Mo2PtCu (Pmm2); EAM (force field); lowest zone-centre optic mode frequency (negative when imaginary): 55.14 cm^-1
FeNiP (P-62m), +1.8% shear deformation between [11-20] and [0001]; PBEsol; lowest zone-centre optic mode frequency (negative when imaginary): 117.6 cm^-1
MgCu2GeTe3Se (Cm); r²SCAN; lowest zone-centre optic mode frequency (negative when imaginary): 51.52 cm^-1
CdZnSi2P4 (I-4); r²SCAN; lowest zone-centre optic mode frequency (negative when imaginary): 85.72 cm^-1; isotropic average of the lattice thermal conductivity tensor at 300 K: 15.61 W m-1 K-1; 300 K lattice thermal conductivity (LTC) transverse to the c axis: 15.72 W m-1 K-1; c-axis κ_lat at 300 K: 15.37 W m-1 K-1; average lattice thermal conductivity of the isotopically pure crystal at 300 K: 16.16 W m-1 K-1
TaRu5Si4 (P4/mmm), at 8 GPa; PBEsol; lowest zone-centre optic mode frequency (negative when imaginary): 49.80 cm^-1
Al5PSb4 (R3m), P = 3 GPa; r²SCAN; lowest zone-centre optic mode frequency (negative when imaginary): 40.01 cm^-1; isotropic average of the lattice thermal conductivity tensor at 300 K: 27.30 W m-1 K-1; 300 K lattice thermal conductivity (LTC) transverse to the c axis: 29.64 W m-1 K-1; average lattice thermal conductivity of the isotopically pure crystal at 300 K: 27.75 W m-1 K-1
Rb2KTeH (P4/mmm); WC; lowest zone-centre optic mode frequency (negative when imaginary): 43.20 cm^-1
Li2HgSiSe2Te2 (Fmm2), +1.2% shear deformation between [010] and [100]; PBEsol; lowest zone-centre optic mode frequency (negative when imaginary): 25.11 cm^-1
MgY2ZrN4 (I-42m); r2SCAN+D3(BJ)-ATM; lowest zone-centre optic mode frequency (negative when imaginary): 176.1 cm^-1; average high-frequency dielectric constant: 5.872; long-wavelength index of refraction (isotropic average): 2.423; birefringence (ne − no): 0.051
In2GaAlSb4 (Cm); r²SCAN; lowest zone-centre optic mode frequency (negative when imaginary): 39.19 cm^-1
ScNaTe2 (R3m); SevenNet-0 (machine-learned potential); lowest zone-centre optic mode frequency (negative when imaginary): 60.67 cm^-1
RaCd2Sb2 (P-3m1), P = 6 GPa; HSE06; lowest zone-centre optic mode frequency (negative when imaginary): 46.66 cm^-1
TaRh (Cmcm); PET-MAD-S 1.6 (machine-learned potential); lowest zone-centre optic mode frequency (negative when imaginary): 93.22 cm^-1
NiTi (P2_1/m), [100] axis strained uniaxially by -1%; PET-OMAD-S (machine-learned potential); lowest zone-centre optic mode frequency (negative when imaginary): 157.7 cm^-1
Hf3Sn (Pm-3m), lattice fixed to that of Ti3Sn; r²SCAN; lowest zone-centre optic mode frequency (negative when imaginary): 157.9 cm^-1
MgNi2Ga (P4/mmm); HSE06; lowest zone-centre optic mode frequency (negative when imaginary): 152.4 cm^-1